Simulation summary

At the ωB97M-V with measured sublimation enthalpies level, the reaction Rh(acac)3(g) + 69/2 H2O2(g) → Rh(s) + 15 CO2(g) + 45 H2O(g) (acac: acetylacetonate) (remark: this method missed its lab check) shows a reaction enthalpy at 298 K of -112.61 eV.

According to ωB97M(2) with measured sublimation enthalpies, the reaction 5 Zn(C2H5)2(g) + MoF5(g) → Mo(s) + 5 Zn(C2H5)F(g) + 5 C2H4(g) + 5/2 H2(g) (remark: the same calculation in ωB97M-V missed its lab check) has a reaction enthalpy at 298 K of 1.10 eV.

According to ωB97M-V with measured sublimation enthalpies, the reaction Ru(acac)2(CO)2(g) + 2 SiH4(g) → Ru(s) + 2 SiH3OC(CH3)(CHC(CH3)(O))(g) + 1/2 C2H4(g) + CO2(g) (acac: acetylacetonate) (remark: this method missed its lab check) has a reaction enthalpy at 298 K of -1.47 eV.

According to ωB97M(2) with measured sublimation enthalpies, the reaction Ir(cod)Cp(g) + 1/4 CH3OH(g) → Ir(s) + cod(g) + CpH(g) + 1/4 CO(g) (cod: 1,5-cyclooctadiene) (remark: the same calculation in ωB97M-V missed its lab check) has a reaction enthalpy at 298 K of 1.27 eV.